Computed values

With transition-state theory on ωB97M-V//r2SCAN+rVV10 with a CCSD(T) cluster correction, we obtain for the ligand transfer F* + SiCl4 → Cl* + SiFCl3, which hands Cl to a top Si atom (originally bonded to 3 N and 1 F) on β-Si$_{3}$N$_{4}$(0001) with F and NH coverages of 6.0 and 6.0 nm⁻², respectively (1.50 nm² surface cell) (remark: r2SCAN+rVV10 missed its lab check on barriers) a log10 of the gas-surface reaction rate per open site in s⁻¹ at 1 Torr and 150 °C, gas phase as the initial state of -25.4, a log10 of the gas-surface reaction rate per open site in s⁻¹ at 1 Torr and 250 °C, gas phase as the initial state of -20.3, a log10 of the gas-surface reaction rate per open site in s⁻¹ at 1 Torr and 350 °C, gas phase as the initial state of -16.9, a log10 of the surface reaction rate constant in s⁻¹ at 150 °C, from the adsorbed state of -18.6, a log10 of the surface reaction rate constant in s⁻¹ at 250 °C, from the adsorbed state of -12.9 and a log10 of the surface reaction rate constant in s⁻¹ at 350 °C, from the adsorbed state of -8.9.

Calculations on intermediate IM2 in the attack of HCl on GeCl$_{3}$-OGeH$_{3}$ (a molecular model of GeO$_{2}$) leading to Ge–O cleavage in water (3 further explicit waters, etchant at 1 mol/L, its parts already together, associative path; at this point: adduct) with B3LYP-D4/C-PCM yield a Ge–O(leaving group) distance of 2.013 Å.